Calculated properties

| Formula | Symmetry | System | Functional | Remark | Energy of substitution [eV] |
|---|---|---|---|---|---|
| Ba2TaRuO6 | P4/mmm | N substituting for O (next to 2 Ta), 1 in 24 | optB86b-vdW | doubtful: it includes the strain energy of another functional's geometry | 3.49 |
| WMoS₃Se | #164 | phosphorus substitutional on selenium (PSe), substitution level 1/6 | rVV10 | - | 1.07 |
| Cu₂HgGeSSe₃ | #8 | platinum substitutional on copper (PtCu), substitution level 1/8 | optB88-vdW | doubtful: it includes the strain energy of another functional's geometry | 1.33 |
| strontium iridium gallium oxide (SrIrGaO₆) | #149 | lead substitutional on gallium (PbGa), substitution level 1/6 | r2SCAN+SOC | doubtful: it includes the strain energy of another functional's geometry | 2.54 |
| platinum nickel arsenide (Pt₅NiAs) | #47 | zinc substitutional on arsenic (ZnAs), substitution level 1/4 | HSE06 | doubtful: the run may have ended in a false, metastable or unconverged electronic or spin state | 0.22 |
| KZn2BO3Br2 | R32 | Cd substituting for Zn, 1 in 14 | PBEsol | - | 0.80 |
| NbPd₅Zn intermetallic | #123 | aluminum substitutional on zinc (AlZn), substitution level 1/4 | HSE06 | - | -1.36 |
| zinc indium tin arsenide (ZnIn₂SnAs₄) | #121 | germanium substitutional on arsenic (GeAs), substitution level 1/16 | PBEsol | - | 0.97 |
| Mg₃La₄Y intermetallic | #123 | lutetium substitutional on yttrium (LuY), substitution level 1/4 | HSE06 | - | 0.00 |
| cesium rubidium sulfide (Cs₃RbS₂) | #115 | selenium substitutional on sulfur (SeS), substitution level 1/16 | r2SCAN+rVV10 | - | 0.03 |
| KZnAs | P-6m2 | S substituting for As, 1 in 12 | AM05 | doubtful: it includes the strain energy of another functional's geometry | -0.24 |
| In3AsSb2 | Cm | Te substituting for Sb (next to 5 In and 1 Sb), 1 in 8 | r2SCAN | doubtful | -0.21 |
| MgHf₂Ni₉ intermetallic | #123 | tungsten substitutional on hafnium (WHf), substitution level 1/8 | SCAN+rVV10 | doubtful: it includes the strain energy of another functional's geometry | 1.64 |
| Sr₂Au₄AgZn₃ intermetallic | #21 | nickel substitutional on zinc (NiZn) (5-fold site), substitution level 1/9 | r2SCAN+rVV10 | doubtful: it includes the strain energy of another functional's geometry | 0.86 |
| TiTaNiAu intermetallic | #99 | copper substitutional on nickel (CuNi), substitution level 1/8 | HSE06 | doubtful: it includes the strain energy of another functional's geometry | 0.56 |
| magnesium metasilicate ilmenite | - | yttrium substitutional on magnesium (YMg), substitution level 1/8 | HSE06 | doubtful: it includes the strain energy of another functional's geometry | 3.52 |